DFT results

Formula & Symmetry & Functional & Result & measured \\
\hline
Bi$_{4}$Hf$_{5}$ & P6$_{3}$/mcm, hexagonal & DFT (r2SCAN) & mass per unit volume 13.64 g cm⁻³; formation energy with respect to competing phases 137 meV/atom; cohesive energy 4.65 eV atom⁻¹; density of states at the Fermi energy 0.62 per eV per atom & - \\
In$_{3}$Se$_{4}$ & P$\bar{3}$m1, trigonal & DFT (r2SCAN) & mass per unit volume 5.34 g cm⁻³; formation energy with respect to competing phases 10 meV/atom; cohesive energy 3.15 eV atom⁻¹ & - \\
B2 BeCo & - & DFT (r2SCAN) & mass per unit volume 6.63 g cm⁻³; formation energy with respect to competing phases 6 meV/atom; cohesive energy 4.42 eV atom⁻¹; density of states at the Fermi energy 0.85 per eV per atom & density 6.307 g/cm³ (X-ray density) \\
ordered Zr$_{0.5}$Ti$_{2.5}$N$_{2}$ & C2/m, monoclinic & DFT (r2SCAN) & mass per unit volume 5.39 g cm⁻³; formation energy with respect to competing phases 85 meV/atom; cohesive energy 6.41 eV atom⁻¹; density of states at the Fermi energy 0.50 per eV per atom & - \\
AuPt$_{2}$Mn & P4/mmm, tetragonal & DFT (r2SCAN) & mass per unit volume 17.13 g cm⁻³; formation energy with respect to competing phases 38 meV/atom; cohesive energy 4.91 eV atom⁻¹; density of states at the Fermi energy 0.40 per eV per atom & - \\
In$_{2}$Pd$_{2}$Mg & P$\bar{3}$m1, trigonal & optB86b-vdW & mass per unit volume 7.99 g cm⁻³; formation energy with respect to competing phases -4 meV/atom; density of states at the Fermi energy 0.35 per eV per atom & - \\
NbCsCl$_{6}$ & C2/c, monoclinic & r²SCAN+rVV10 & mass per unit volume 3.24 g cm⁻³; formation energy with respect to competing phases -55 meV/atom; cohesive energy 3.79 eV atom⁻¹ & - \\
HfGd$_{2}$O$_{5}$ & Cmcm, orthorhombic & DFT (r2SCAN) & mass per unit volume 7.43 g cm⁻³; formation energy with respect to competing phases 55 meV/atom; cohesive energy 7.31 eV atom⁻¹ & - \\
Nb3Mo & Fm-3m & DFT (r2SCAN) & mass per unit volume 9.00 g cm⁻³; formation energy with respect to competing phases 19 meV/atom; cohesive energy 6.26 eV atom⁻¹; density of states at the Fermi energy 1.08 per eV per atom & - \\
Co$_{2}$TeSeBr$_{2}$ & Pmm2, orthorhombic & r²SCAN+rVV10 & mass per unit volume 6.08 g cm⁻³; formation energy with respect to competing phases 139 meV/atom; cohesive energy 3.34 eV atom⁻¹; density of states at the Fermi energy 0.16 per eV per atom & - \\
HfTa3C4 & Cmmm & DFT (PBEsol) & mass per unit volume 14.25 g cm⁻³; formation energy with respect to competing phases -1 meV/atom; density of states at the Fermi energy 0.30 per eV per atom & - \\
ZrHfN & Cmmm, orthorhombic & DFT (r2SCAN) & mass per unit volume 9.97 g cm⁻³; cohesive energy 6.98 eV atom⁻¹; density of states at the Fermi energy 0.407 per eV per atom & - \\
RhMn$_{3}$Ti$_{4}$ & Pmmm, orthorhombic & DFT (r2SCAN) & mass per unit volume 6.95 g cm⁻³; formation energy with respect to competing phases 17 meV/atom; cohesive energy 4.57 eV atom⁻¹; density of states at the Fermi energy 0.59 per eV per atom & - \\
ZnGeO$_{3}$ ilmenite & - & DFT (PBEsol) & mass per unit volume 6.24 g cm⁻³; formation energy with respect to competing phases 15 meV/atom & - \\
IrCa$_{3}$O$_{6}$ & R$\bar{3}$, rhombohedral & DFT (r2SCAN) & mass per unit volume 4.92 g cm⁻³; formation energy with respect to competing phases -48 meV/atom; cohesive energy 5.40 eV atom⁻¹ & - \\
Mg$_{3}$Na$_{5}$Sb$_{2}$O$_{10}$ & P1, triclinic & r²SCAN+U & mass per unit volume 4.31 g cm⁻³; formation energy with respect to competing phases 95 meV/atom & - \\